Calculated properties

* monoclinic Hf2Pd3Cu2 (C2/m): r²SCAN (remark: metallic, and in good metals electrons carry most of the heat) Pugh's ratio B/G 2.74, compressional wave velocity 4.51 km s⁻¹, shear-wave speed cs 2.24 km s⁻¹, mean sound speed 2.51 km s⁻¹, Debye characteristic temperature 300 K, κph,min 0.80 W/(m·K)
* C6H7ClCoN2O3 (P21/c): r2SCAN+rVV10 electron effective mass me* along the b direction 14 mₑ, me* (13° from [100]) 16 mₑ, electron effective mass in a direction tilted 13 degrees from the perpendicular to the ab plane 48 mₑ
* Sn4Bi2Sb (R-3m): r2SCAN+rVV10 Fermi-level density of states 0.37 per eV per atom
* monoclinic MnGe2O6 (C2/c): r2SCAN+U conduction-band effective mass 5.00 mₑ
* monoclinic C7H5CaNO5 (P2_1/c): r2SCAN+rVV10 hole eff. mass (3° from bc-plane normal) 12 mₑ, hole mass along the b-axis 16 mₑ, hole effective mass at 3° from the c axis 36 mₑ
* monoclinic CsScP2Se3S4 (C2): r2SCAN+rVV10 average volume of cesium atoms by Bader partitioning 38.2 Å3, average volume of scandium atoms by Bader partitioning 10.5 Å3, average volume of phosphorus atoms by Bader partitioning 12.2 Å3, average volume of selenium atoms by Bader partitioning 33.6 Å3, average volume of sulfur atoms by Bader partitioning 31.8 Å3
* monoclinic lithium manganese orthosilicate (Pc): r2SCAN+U average net Bader charge per Li atom 0.90 e, average net Bader charge per Mn atom 1.48 e, average net Bader charge per Si atom 3.30 e, average net Bader charge per O atom -1.64 e
* tetragonal Zr2ZnSb3 (P-4m2): r²SCAN N(EF) with SOC 0.48 per eV per atom